Simulation summary

crystal & symmetry & theory & result & experiment \\
\hline
LiAc2SbO6 & #12 & DFT (r2SCAN) & mean Bader charge (Li) 0.91 e; mean Bader charge (Ac) 2.29 e; mean Bader charge (Sb) 2.99 e; mean Bader charge (O) -1.41 e & - \\
W2Si & #70 & DFT (r2SCAN) & computed band gap 0.00 eV & - \\
Ca(OH)Cl·4H2O & P-1 & r²SCAN+rVV10 shifted to the HSE06 gap & onset of direct absorption at 1 per μm 6.41 eV; computed onset above band gap 0.11 eV; onset of direct absorption at 10 per μm 7.08 eV; direct absorption at 589 nm 0.00 per μm; efficiency of an ideal solar cell 0.5 μm thick by direct absorption 0.0 % & - \\
Sr2Ag4GaSn3 & #115 & DFT (r2SCAN) & colour CIELAB (L*) 78; colour CIELAB (a*) 6; colour CIELAB (b*) 20; colour CIELAB (C*) 21 & - \\
La3Al4Si4 & Immm & DFT (r2SCAN) & electrons per atom (filled shells, La 5d) 2.3; band centre from the Fermi level (filled shells, La 5d) -2.41 eV; electrons per atom (filled shells, La 4f) 0.2; band centre from the Fermi level (filled shells, La 4f) -1.61 eV; electrons per atom (filled shells, Al 3p) 2.0; band centre from the Fermi level (filled shells, Al 3p) -4.04 eV & - \\
SrAg2Zn & #63 & DFT (r2SCAN) & colour CIELAB (L*) 90; colour CIELAB (a*) -1; colour CIELAB (b*) 2; colour CIELAB (C*) 2 & - \\
LiAcHf2N4 & Cmcm & r²SCAN shifted to the HSE06 gap & computed onset above band gap 0.73 eV; onset of direct absorption at 10 per μm 2.75 eV; direct absorption at 589 nm 3.7 per μm; efficiency of an ideal solar cell 0.5 μm thick by direct absorption 13.8 % & - \\
YAl2 & #194 & DFT (r2SCAN) & volume 20.2 Å³ per atom & - \\
Ca2CrNb2O8 & #2 & r²SCAN+U & elastic constant (C45) 8.5 GPa; elastic constant (C46) -0.6 GPa; elastic constant (C56) 2.7 GPa & - \\
SrAcNpN4 & #107 & DFT (r2SCAN) & volume 16.8 Å³ per atom & - \\
Y8CoAl3 & #186 & DFT (r2SCAN) & elastic constant (C11) 102 GPa; elastic constant (C12) 40.7 GPa; elastic constant (C13) 34.7 GPa; elastic constant (C33) 74.6 GPa; elastic constant (C44) 42.4 GPa & - \\
RbK3Tl4Br8 & #166 & r²SCAN+rVV10 & mean Bader basin volume (Rb) 28.0 Å³; mean Bader basin volume (K) 22.1 Å³; mean Bader basin volume (Tl) 33.6 Å³; mean Bader basin volume (Br) 43.8 Å³ & - \\
C2H4CuN8O2 & #2 & r²SCAN+rVV10 & elastic constant (C11) 63.3 GPa; elastic constant (C12) 27.6 GPa; elastic constant (C13) 33.5 GPa; elastic constant (C22) 98.6 GPa; elastic constant (C23) 46.3 GPa; elastic constant (C33) 59.1 GPa & - \\
Rb2PbPuSe4 & #10 & r²SCAN+rVV10 & magnetic moment 0.00 μB per atom & - \\
MnBr2Cl & #52 & r²SCAN+U+rVV10 & mean Bader charge (Mn) 1.47 e; mean Bader charge (Br) -0.43 e; mean Bader charge (Cl) -0.62 e & - \\
modified-fluorite RuO2 & - & hybrid DFT (HSE06) & computed band gap 0.86 eV & RuO2 (phase not stated): band gap 0 eV (metallic, no gap) \\
Sc2Zn3Al & Fmmm & DFT (r2SCAN) & states at the Fermi level per eV per atom of its element (Sc 3d) 1.06; states at the Fermi level per eV per atom of its element (Zn 3d) 0.016; states at the Fermi level per eV per atom of its element (Al 3p) 0.34 & - \\
MnNi9Zn2 & #123 & DFT (r2SCAN) & nearest neighbours (Ni–Ni) 2.49 Å; nearest neighbours (Ni–Zn) 2.49 Å; nearest neighbours (Mn–Ni) 2.50 Å & - \\
CaSnP & #129 & r²SCAN+rVV10 & mean Bader basin volume (Ca) 14.2 Å³; mean Bader basin volume (Sn) 27.9 Å³; mean Bader basin volume (P) 33.9 Å³ & - \\
RbBiF6 & #132 & DFT (r2SCAN) & nearest neighbours (Bi–F) 2.00 Å; nearest neighbours (Rb–F) 2.74 Å & - \\
BaTcF6 & R-3 & DFT (r2SCAN) & hole mass (in the ab plane) 17 m_e; hole mass (along c) 19 m_e & - \\
Ac3CrN5 & #140 & r²SCAN shifted to the HSE06 gap & refractive index at 589 nm (across c) 3.14; refractive index at 589 nm (along c) 3.35 & - \\
Bi2ScAlO6 & #14 & hybrid DFT (HSE06) & computed band gap 3.72 eV & - \\
Nb2F5 & #229 & hybrid DFT (HSE06) & computed least direct gap 1.84 eV & - \\
La3IrPd2 & #65 & DFT (r2SCAN) & mean interband ε2 from 800 to 2500 nm 19 & - \\
Li4PbCu3F12 & Im-3 & DFT (r2SCAN) & computed least direct gap 2.21 eV; computed band gap with spin-orbit coupling 2.15 eV & - \\
Ba3Zn8Al3 & #71 & DFT (r2SCAN) & unscreened plasma energy of free electrons 3.62 eV; least unscreened plasma energy over polarisations 2.77 eV; lowest plasmon 10.51 eV; plasmonic quality −ε1/ε2 at 633 nm 0.19; sunlight absorbed by an opaque piece 36 %; daylight through a 10 nm film 19 % & - \\
RaSr2P2 & #164 & r²SCAN+rVV10 & field gradient Vzz (P) 0.82 ×10²¹ V/m²; field gradient's asymmetry (P) 0.00 & - \\
Ba2MgRhO6 & #225 & r²SCAN shifted to the HSE06 gap & refractive index at long wavelengths 2.90; electronic permittivity 8.41; refractive index at 589 nm 2.54; onset of direct absorption at 1 per μm 1.43 eV; computed onset above band gap 0.43 eV; onset of direct absorption at 10 per μm 1.65 eV & - \\
Rb3Zn2PdF9 & #164 & r²SCAN shifted to the HSE06 gap & onset of direct absorption at 1 per μm 3.84 eV; computed onset above band gap 0.16 eV; onset of direct absorption at 10 per μm 4.10 eV; direct absorption at 589 nm 0.00 per μm; efficiency of an ideal solar cell 0.5 μm thick by direct absorption 0.2 % & - \\
SrCa2Mg3 & #123 & DFT (r2SCAN) & permittivity at 633 nm (ε1) -5.5; permittivity at 633 nm (ε2) 10 & - \\
Zr4MnGa3 & #25 & DFT (r2SCAN) & states at the Fermi level per eV per atom of its element (Zr 4d) 0.85; states at the Fermi level per eV per atom of its element (Mn 3d) 0.37; states at the Fermi level per eV per atom of its element (Ga 4s) 0.008; states at the Fermi level per eV per atom of its element (Ga 4p) 0.20 & - \\